With HISS, we obtain for tetragonal FeCoNi₂Pt₄ (I4/mmm) (remark: doubtful: the cell and its end members may not have kept one structure) an excess enthalpy over a mechanical mixture of Fm3̄m FeCoPt₆ and Fm3̄m FeCoNi₆ of -124.7 meV/atom.